* BiNb3O9 (P21/m): r2SCAN avg. Bader charge (Bi) 2.09 e, avg. Bader charge (Nb) 2.90 e, avg. Bader charge (O) -1.20 e
* ThBaAs₂ (R3̄m, rhombohedral): HSE06 theoretical direct gap E_g^dir 0.95 eV, theoretical SOC-corrected band gap 0.51 eV, theoretical smallest direct gap including spin–orbit coupling (SOC) 0.73 eV
* CsMoAs₂O₈ (P1̄, triclinic): r2SCAN+U DOS effective mass m_d* of the conduction band 3.8 m0, electron effective density of states (Nc) at 300 K 1.9e+20 cm^-3, energy separation to the next conduction band of the same spin 0.39 eV, energy offset to the CBM of the other spin channel 0.52 eV, hole effective mass m_h* 6.3 m0, hole density-of-states effective mass 6.4 m0
* ScPdLa₂O₆ (C2/m, monoclinic): r2SCAN incompressibility 153 GPa
* In₃Cu₂Mg₄ (C2/m, monoclinic): r2SCAN CIELAB lightness 88, a* coordinate in CIELAB color space 0.00, colour coordinate b* -3, C* value in CIELAB color space 3
* CaPu2Se4 (I-42d): r2SCAN E_form -2.05 eV/atom
* Rb2NpSnSe4 (P2/m), 119Sn Mössbauer spectrum: r2SCAN+rVV10 Sn Mössbauer shift δ (w.r.t. CaSnO₃ or SnO₂) 3.76 mm/s, Sn quadrupole splitting -0.16 mm/s, principal EFG component V_zz at the Sn site 1.98 ×10²¹ V/m², quadrupole asymmetry parameter for tin 0.02
* BaCN2 (P3121): r2SCAN shifted to the HSE06 gap direct absorption onset at α = 1 μm⁻¹ 4.34 eV, theoretical offset of the absorption onset above the band gap 0.09 eV, direct absorption onset at α = 10 μm⁻¹ 4.71 eV, coefficient of direct absorption for 589 nm light 0.00 per μm, ideal PCE at 0.5 μm absorber thickness (direct transitions only) 0.0 %